Computed values

Si11Y8 in Imm2, No. 44, Ga as a dilute alloying solute
functional: r2SCAN meta-GGA
remark: it replaces Si
heat of solution at saturation: 0.07 eV
change of volume: 2.3 Å³ per solute atom

C54 TiGe2 in Fddd, dilute Se solute
functional: r2SCAN meta-GGA
remark: it replaces Ge
heat of solution at saturation: 1.25 eV
change of volume: 1.9 Å³ per solute atom

BaNb4O6 in P4/mmm, No. 123, Co as a dilute alloying solute
functional: r2SCAN meta-GGA
remark: it replaces Nb
heat of solution at saturation: 1.89 eV
change of volume: -6.0 Å³ per solute atom
solute moment: 1.7 μB

tau-AlMn, Sn as a dilute alloying solute
functional: r2SCAN meta-GGA
remark: it replaces Al
heat of solution at saturation: 0.43 eV
change of volume: 9.3 Å³ per solute atom

L12 TiAl3 in Pm-3m, dilute Ag solute
functional: r2SCAN meta-GGA
remark: it replaces Al
heat of solution at saturation: -0.29 eV
change of volume: 1.3 Å³ per solute atom

AlCTi2 MAX phase in P63/mmc, No. 194, Cu as a dilute alloying solute
functional: r2SCAN meta-GGA
remark: it replaces Al
heat of solution at saturation: 1.04 eV
change of volume: -2.9 Å³ per solute atom

rock-salt NbC in Fm-3m, dilute Sn solute
functional: r2SCAN meta-GGA
remark: it replaces Nb
heat of solution at saturation: 3.97 eV
change of volume: 3.9 Å³ per solute atom

tetragonal WSi2 in I4/mmm, dilute Pd solute
functional: r2SCAN meta-GGA
remark: it replaces W
heat of solution at saturation: 2.16 eV
change of volume: 2.5 Å³ per solute atom